Q: What does LDA give for an isolated sheet of cobalt(II) chloride (CoCl₂)?
A: The electron work function is 6.08 eV.

Q: What does PBE give for an isolated sheet of S2 Se2 Sn1 Ta1 (-1.6% biaxial strain in its plane)?
A: The electron work function is 5.30 eV.

Task: estimate the WC result for an isolated sheet of titanium ditelluride (TiTe₂).
Answer: electron work function 4.90 eV

Q: What does WC give for an isolated sheet of S8 Sn3 V1 (remark: doubtful)?
A: The electron work function is 6.35 eV.

Q: What does PBE give for an isolated sheet of Cr1 Mo1 O6 (remark: doubtful)?
A: The electron work function is 7.90 eV.

Q: What does PBEsol give for an isolated sheet of Nb2 S6 Sn1?
A: The electron work function is 5.53 eV.

Q: What does BLYP give for an isolated sheet of Hf1 Sr1 Te6 (remark: doubtful)?
A: The electron work function is 5.27 eV.

Q: What does HSE06+D3(BJ) give for an isolated sheet of Al1 Ga1 Na2 Se2 Te2?
A: The electron work function is 3.66 eV.

Task: estimate the LDA result for an isolated sheet of Hf1 Se8 Sn3.
Answer: electron work function 6.00 eV

Task: estimate the PBE result for a sheet of MoTaS2Te2 (remark: doubtful).
Answer: electron work function 4.84 eV

Task: estimate the PBEsol result for an isolated sheet of Sn1 Te4 Zr1.
Answer: electron work function 5.24 eV

Q: What does PBE+D3 give for an isolated sheet of As1 In1 S4 (+2% biaxial strain in its plane)?
A: The electron work function is 6.27 eV.

Q: What does PBE give for a sheet of SnMoS2Se2?
A: The electron work function is 5.77 eV.

Q: What does rVV10 give for an isolated sheet of Ge1 Pb1 Se2 Te1 (remark: doubtful)?
A: The electron work function is 5.80 eV.

Q: What does HSE03 give for an isolated sheet of Hf1 Pt1 Te8 Zr2 (remark: doubtful: this k-mesh is coarse for a metal)?
A: The electron work function is 4.64 eV.

Task: estimate the WC result for an isolated sheet of Mo1 S4 W1 (remark: doubtful).
Answer: electron work function 5.71 eV

Task: estimate the PBEsol result for an isolated sheet of iron(II) bromide (FeBr₂).
Answer: electron work function 5.12 eV

Task: estimate the PBEsol result for an isolated sheet of Nb1 S8 Ta3 (+1% biaxial strain in its plane).
Answer: electron work function 6.04 eV

Task: estimate the r2SCAN result for an isolated sheet of Se4 Sn1 Ti1 (+1.5% biaxial strain in its plane).
Answer: electron work function 6.13 eV

Q: What does PBEsol give for an isolated sheet of Br1 N1 Ta1 (remark: doubtful)?
A: The electron work function is 4.75 eV.

Task: estimate the r2SCAN result for a sheet of ZrTiSe2Te2 (+1.5% biaxial strain in its plane).
Answer: electron work function 5.01 eV

Task: estimate the PBEsol result for a sheet of TiPtSTe3 (+1.5% biaxial strain in its plane) (remark: doubtful).
Answer: electron work function 4.44 eV

Q: What does PBEsol give for an isolated sheet of lanthanum diiodide (LaI₂) (+3.2% biaxial strain in its plane)?
A: The electron work function is 3.91 eV.

Task: estimate the vdW-DF-C09 result for a sheet of ZrSnSSe3 (+3.6% uniaxial strain along a shortest lattice vector) (remark: doubtful).
Answer: electron work function 6.06 eV

Task: estimate the PBEsol result for an isolated sheet of tantalum diselenide (TaSe₂) (-3% uniaxial strain along a shortest lattice vector).
Answer: electron work function 5.38 eV

Q: What does PBEsol give for an isolated sheet of Mo1 O6 Se1 (on the lattice of WMoO6) (remark: doubtful)?
A: The electron work function is 8.61 eV.

Q: What does PW91 give for a sheet of VTe2?
A: The electron work function is 4.55 eV.

Task: estimate the HSE06 result for an isolated sheet of Br1 Mn1 O1 (remark: doubtful: this k-mesh is coarse for a metal).
Answer: electron work function 6.55 eV

Task: estimate the HSE06 result for an isolated sheet of niobium disulfide (NbS₂) (remark: doubtful: this k-mesh is coarse for a metal).
Answer: electron work function 5.39 eV

Task: estimate the PBE result for an isolated sheet of C1 Nb2 O2 (-2% biaxial strain in its plane).
Answer: electron work function 5.86 eV

Q: What does PBEsol+D3 give for an isolated sheet of tin ditelluride (SnTe₂)?
A: The electron work function is 5.01 eV.

Task: estimate the PBEsol result for an isolated sheet of S1 Se1 Ti1.
Answer: electron work function 5.44 eV